Computed values

Calculations on a neutral Rh vacancy in SrMgRh2Ge2 [P4mm] (24-atom cell, from the pure elements) with r²SCAN+D3(BJ)-ATM (remark: doubtful: it includes the strain energy of another functional's geometry) yield a formation energy E_f of 2.00 eV.
Calculations on trigonal Ti₃SiO₈ [No. 156] with LAK (remark: doubtful: it includes the strain energy of another functional's geometry) yield a SiO₂–TiO₂ mixing energy (P63/mmc endmembers as reference) of 17.34 meV per atom.
Calculations on Ge on the Sn site (Ge_Sn) in tetragonal Pd₅SnP [No. 123] (1-in-4 replacement) with optB88-vdW yield a density of electronic states g(E) within roughly 0.4 eV on either side of the Fermi level of 0.410 states/eV per atom.
Calculations on S on the B site (S_B) (next to 1 B and 2 C) in orthorhombic YB₂C [No. 55] (1-in-16 replacement) with r2SCAN yield a substitutional energy of 2.63 eV.
With PBEsol, we obtain for the (101) surface plane of tetragonal BaRuP [No. 129] (3.7 Å thick film) a surface energy of 1.04 J m⁻².
Calculations on Pt on the P site (Pt_P) in tetragonal CuPN₂ [No. 122] (1-in-8 replacement) with r2SCAN (remark: doubtful: the moment doesn't fit the electron count, so bands are partly filled on this k-mesh) yield a total spin moment per cell of 1.103 Bohr magnetons and a maximum atom-resolved spin moment of 0.297 Bohr magnetons.
With LDA, we obtain for a neutral O vacancy (V_O) (site 1 of 8) in monoclinic Mg₃Ga₂GeO₈ [No. 8] (28-atom supercell) a calculated widest band gap in the vicinity of the Fermi level of 1.641 eV and a calculated electronic gap between occupied and empty levels of 1.641 eV.
Calculations on monoclinic Sn₄GeSiC₂ [No. 6] with PET-OMat-S (machine-learned potential) yield a mean atomic volume of 23.4 Å³/atom.
Calculations on monoclinic Ba₂Cu₂BiS₅ [No. 12] with r2SCAN yield a density of electronic states g(E) within roughly 0.2 eV on either side of the Fermi level of 0.500 states/eV per atom.
Calculations on Ru4Rh [P-3m1] with HISS yield a density of electronic states g(E) within roughly 0.2 eV on either side of the Fermi level of 0.705 states/eV per atom.
With GAM, we obtain for Ti on the Nb site (Ti_Nb) (14-fold site) in trigonal Ta₂Nb₂W₇Mo [No. 156] (1-in-6 replacement) a substitutional energy of 0.29 eV.
With PBEsol, we obtain for the (112̄0) surface plane of rhombohedral AgCuZn₂ [No. 166] (6.9 Å thick film) a surface energy of 1.28 J m⁻².
Calculations on the (100) surface plane of orthorhombic BaMgSnAs₂ [No. 36] (9.1 Å thick film) with HSE06 yield a calculated lowest direct band-gap energy E_dir of 0.806 eV.
With r2SCAN, we obtain for the (101) surface plane of tetragonal TiAu₂ [No. 139] (6.3 Å thick film) a surface energy of 1.87 J m⁻².
With PBEsol, we obtain for a neutral Zn vacancy (V_Zn) (9-fold site) in hexagonal BaMg₆Zn₄ [No. 187] (33-atom supercell) a density of electronic states g(E) within roughly 0.4 eV on either side of the Fermi level of 0.442 states/eV per atom.
With PET-OMAD-S (machine-learned potential), we obtain for Zr2Ta4Mo2SiGe3 [C2] an enthalpy of formation of -0.44 eV atom⁻¹.
Calculations on Bi on the Sn site (Bi_Sn) in chalcopyrite cadmium tin arsenide (1-in-8 replacement) with LDA (remark: doubtful: it includes the strain energy of another functional's geometry) yield a substitutional energy of 1.11 eV.
With HSE06, we obtain for a (100) film of Y2NBi (about 11 Å thick (on the ordered crystal's own axes), with Lu for the outermost Y) (remark: doubtful: the k-points may have missed a band edge, or a crossing of bands) an EA of 3.26 eV.
With r2SCAN, we obtain for Cl on the N site (Cl_N) (next to 4 Nb, 1 Ti and 1 Zr) in tetragonal Zr₂TiNbN₄ [No. 99] (1-in-16 replacement) a cell parameter a of 3.206 Å, a c of 9.022 Å, an avg. dopant–NN distance (6 neighbors) of 2.519 Å and a relative change in volume per atom of 3.733 %.
Calculations on the (010) surface plane of monoclinic Ag₃Al₅ [No. 8] (4.4 Å thick film) with PBEsol yield a density of electronic states g(E) within roughly 0.2 eV on either side of the Fermi level of 0.350 states/eV per atom.
Calculations on a neutral Sc vacancy (V_Sc) (site 2 of 2) in monoclinic Sc₃PdAg₃O₈ [No. 12] (30-atom supercell) with r2SCAN yield a total spin moment per cell of 3 Bohr magnetons and a maximum atom-resolved spin moment of 0.672 Bohr magnetons.
With r²SCAN+SOC, we obtain for hexagonal HfTaB₄ [No. 191] a mean atomic volume of 9.5 Å³/atom.
With r2SCAN, we obtain for P on the S site (P_S) in tetragonal Mg₂CuGaS₄ [No. 121] (1-in-16 replacement) a total spin moment per cell of 1 Bohr magnetons and a maximum atom-resolved spin moment of 0.276 Bohr magnetons.
With vdW-DF-cx, we obtain for the (110) surface of KNa2P [Fm-3m] (5.1 Å film) (remark: doubtful: the gap is so narrow that the bands may be crossed or inverted) a calculated band gap of 0.08 eV.